DFT results

compound; case; functional; remark; nuclear quadrupole coupling constant C_Q of ¹⁷O [MHz]
InGaZnO4 in the amorphous state; "O atom (bonded to 2 In and 2 Zn; 3.42 Å from the defect) at an O vacancy holding one H (charge +1; as H on metal; the missing O was bonded to 2 In and 1 Ga; nearest metals Ga at 1.9 Å, In at 2.1 Å, In at 2.7 Å, In at 3.5 Å and In at 3.6 Å)"; LAK on r2SCAN geometries; "such values missed their lab check; a learned potential made the glass"; -3.10